Calculated properties

[DFT (r2SCAN)] PrMg2Rh [Cmcm]: r2SCAN pairing gap variation over the Fermi surface, with spin-orbit correction if any = 73 %, London magnetic penetration depth of the defect-free crystal (r2SCAN plus any SOC correction) = 73 nm, clean-limit coherence length (r2SCAN, with any SOC correction) = 341 nm, λep⟨(ħω)²⟩ = 97 meV², ω_log (r2SCAN, with any SOC correction) = 10.5 meV
[an optimally tuned hybrid with spin-orbit coupling] CaMg2Sb2 [P-3m1]: theoretical energy band gap = 1.4 eV
[an optimally tuned hybrid (PBE-based)] ZnBeTe2 [I-42d]: tuned SR EXX fraction = 34.8 %, spread of the Wannier function used for tuning = 3.48 Å²
[hybrid DFT (HSE06)] Bi2O2Se [I4/mmm]: theoretical energy band gap = 1.1 eV
[DFT (r2SCAN)] Y4PtAl [F-43m]: bulk modulus B0 = 67 GPa
[DFT (r2SCAN)] Sc2InS4 [C2]: volumetric mass density = 3.47 g/cm3, energy of cohesion = 4.89 eV/atom
[r2SCAN+rVV10] CuPt-ordered GaAlAs2 [R3m], (01-15) surface (remark: may be polar): surface energy = 1.2 J/m²
[DFT (r2SCAN)] chalcopyrite AgGaSe2 [I-42d]: theoretical Kane parameter Ep for the transition across the lowest direct bandgap = 2.67 eV
[DFT (r2SCAN)] Ti2NbBi [P4/mmm]: cell volume per atom = 19 A^3/atom
[rev-vdW-DF2] Cs3ReO4 [I-42m]: theoretical smallest direct band-gap energy Eg,dir = 2.02 eV
[DFT (LDA)] Y2RuGe2 [C2/m]: volumetric mass density = 7.20 g/cm3, DOS at EF = 0.64 per eV per atom
[Boltzmann equation in PET-MAD, on a structure that the potential relaxed and DFT didn't] SrAl(BO3)F2 [P-62c], temperature: 300: direction-averaged lattice thermal conductivity at 300 K from the phonon BTE with a machine-learning interatomic potential = 2.32 W m⁻¹ K⁻¹, lattice thermal conductivity along the most conductive direction at 300 K from the Boltzmann transport equation with a machine-learned potential = 2.38 W m⁻¹ K⁻¹, MLIP-BTE phonon thermal conductivity at 300 K, minimised over all directions = 2.20 W m⁻¹ K⁻¹, κL anisotropy (max/min) at 300 K from the phonon BTE with an ML potential = 1.08, isotopically pure mean κL at 300 K (MLIP, BTE) = 2.40 W m⁻¹ K⁻¹, phonon ⟨Γ/ω⟩ at 300 K (MLIP, BTE) = 3.49 %